First-principles data

formula  symmetry  functional  frequency of the most intense Raman mode [cm^-1]  strongest Raman peak area as % of total spectral area  scattering efficiency of the most intense Raman band [×10⁻⁹ per cm per sr]  total Raman scattering efficiency S [×10⁻⁹ per cm per sr]  average ion-clamped dielectric constant
strontium hafnate  Imma, orthorhombic  r²SCAN  77  25  45  180  4.08
As2Ca2Mg  Cmc2_1, orthorhombic  r2SCAN+rVV10 and r2SCAN  158  16  290  1800  7.78
Mo2Se6W  P3m1, trigonal  r2SCAN+rVV10 and r2SCAN  246  37  1300  3500  11.86
As2Ba2Mg  Cmc2_1, orthorhombic  r2SCAN+rVV10 and r2SCAN  81  31  1200  3800  8.02
MgGa2GeN4  I-42m  r²SCAN  582  25  48  190  5.13
Cu2GeS4Sr  P3_221, trigonal  r²SCAN  358  54  8900  16000  6.95
SrMg2BiSb  P3m1  r2SCAN+rVV10 and r2SCAN  67  36  1200  3300  9.28
AlPt2SbZr2  I-42d, tetragonal  r²SCAN  214  26  2700  10000  15.83